Q: What does transition-state theory on rev-vdW-DF2//r²SCAN+rVV10 give for the reaction O-V(NMe2)3* + H2O → O-V(NMe2)2(OH)* + HNMe2 (co-reactant's ligand exchange; following O-H* + V(NMe2)4 → O-V(NMe2)3* + HNMe2; the grafted V is bonded to one O of the surface) on SiO2(101) surface (α-cristobalite) bearing 4.9 OH/nm² as single silanols (1.63 nm² cell) (remark: r2SCAN+rVV10 missed its lab check on barriers; the products lie above the transition state; the reference surface isn't in its lowest form; the reference surface relaxed to a lower form)?
A: The lg(k/s⁻¹), adsorbed state → TS, at 300 °C is 9.5 and the lg(k/s⁻¹), adsorbed state → TS, at 400 °C is 9.9.